{"compound": "MgCdO2", "space_group": "No. 160", "method": "PBEsol", "c33 [GPa]": 206.1, "c44 [GPa]": 22.58, "Hill-averaged Poisson ratio": 0.379, "speed of sound (longitudinal, polycrystalline) [km s⁻¹]": 5.376, "aggregate shear-wave velocity VS [km s⁻¹]": 2.374, "θD^el [K]": 331.7}
{"compound": "NaGaSi", "space_group": "No. 194", "method": "r2SCAN", "V/N [A^3/atom]": 22.6}
{"compound": "RhSn2", "space_group": "No. 225", "system": "(001) biaxial strain, ε∥ = +2%, ε⊥ = 0", "method": "r2SCAN", "DOS within ~0.2 eV of EF [states/eV per atom]": 0.384, "mean magnitude of the group velocity on the Fermi surface [10⁵ m/s]": 8.533, "strain-induced change in total energy [meV/atom]": 12.51, "average in-plane normal stress (+ tensile, − compressive) [GPa]": 4.476}
{"compound": "B3 MgSe", "method": "HSE06", "theoretical band-gap energy [eV]": 3.64, "observed": "band gap = 4.05 eV (zinc blende, 300 K)"}
{"compound": "HfNbSi2O7", "space_group": "No. 5", "system": "fixed HfVSi2O7 cell", "method": "rSCAN", "DOS within ~0.4 eV of EF [states/eV per atom]": 0.358}
{"compound": "YRu2GeP", "space_group": "No. 107", "method": "LDA", "DOS within ~0.2 eV of EF [states/eV per atom]": 0.350}
{"compound": "TiSn2Se6", "space_group": "No. 162", "method": "MS2", "DOS within ~0.2 eV of EF [states/eV per atom]": 0.144}
{"compound": "MgC2", "space_group": "No. 136", "system": "(001) in-plane biaxial strain of +0.5%", "method": "M06-2X", "theoretical smallest direct gap [eV]": 6.762}
{"compound": "IrAgCu3", "space_group": "Cm", "method": "PET-OMAD-S (machine-learned potential)", "V/N [A^3/atom]": 13.1}
{"compound": "MgScNO", "space_group": "No. 123", "system": "-2.4% strain applied along the [001] axis", "method": "r2SCAN", "strain-induced change in total energy [meV/atom]": 6.793, "σ_uniaxial (tensile > 0) [GPa]": -8.666}
{"compound": "Ca4SbTe2Cl", "space_group": "I4/mmm", "method": "LDA", "V/N [A^3/atom]": 28.6}
{"compound": "TaV2N", "space_group": "C2/m", "method": "r2SCAN", "DOS within ~0.2 eV of EF [states/eV per atom]": 0.505, "mean magnitude of the group velocity on the Fermi surface [10⁵ m/s]": 3.463}
{"compound": "Hf5Al2", "space_group": "No. 12", "system": "at a pressure of 6 GPa", "method": "HSE06", "remark": "without LO-TO splitting", "highest-frequency Γ mode without LO–TO splitting [cm-1]": 306}
{"compound": "TiZn", "space_group": "No. 123", "method": "r2SCAN", "V/N [A^3/atom]": 15.3}
{"compound": "AlAsO4", "space_group": "I-4", "system": "on the lattice of AlPO4", "method": "PBEsol", "polycrystalline shear modulus in the Voigt-Reuss-Hill approximation [GPa]": 16.17, "E_VRH [GPa]": 39.80, "c11 [GPa]": 56.97, "c12 [GPa]": -7.10, "c13 [GPa]": 20.47}
{"compound": "NbS2F2", "space_group": "P-1", "system": "at 2 GPa", "method": "HSE06+D3(BJ)", "remark": "without LO-TO splitting", "highest-frequency Γ mode without LO–TO splitting [cm-1]": 619}
{"compound": "RbCu2VS4", "space_group": "No. 40", "system": "[100], [010] shear strain component = +4.5%", "method": "PBEsol", "minimum optical phonon frequency ω_min at the Γ point (imaginary modes negative) [cm-1]": 47.80}
{"compound": "K2SeCl4", "space_group": "No. 139", "system": "fixed K2TeCl4 cell", "method": "HSE06", "theoretical band-gap energy [eV]": 3.46}
{"compound": "Y2ZnGa", "space_group": "No. 123", "method": "MACE-MPA-0 (machine-learned potential)", "V/N [A^3/atom]": 22.9}
{"compound": "ZrNbV2Ge2", "space_group": "No. 99", "method": "HSEsol", "remark": "without LO-TO splitting", "highest-frequency Γ mode without LO–TO splitting [cm-1]": 352}
{"compound": "Sn2GeSi5", "space_group": "P-42m", "method": "PBEsol", "ΔHf [eV per atom]": 0.11}
{"compound": "ZrSn2S4Se2", "space_group": "No. 8", "system": "(010) in-plane biaxial strain of +1.5%", "method": "r2SCAN+D3(BJ)", "longest Se bond length in the first coordination shell [Å]": 2.828, "strain component in the direction normal to (010) [%]": -0.425}
{"compound": "MoIrGe", "space_group": "No. 216", "system": "fixed TiIrGe cell", "method": "PBEsol+SOC", "theoretical band-gap energy [eV]": 0.00}
{"compound": "Ni3SnN", "space_group": "No. 221", "system": "(111) in-plane biaxial strain of +3%", "method": "r2SCAN", "theoretical band-gap energy [eV]": 0.00}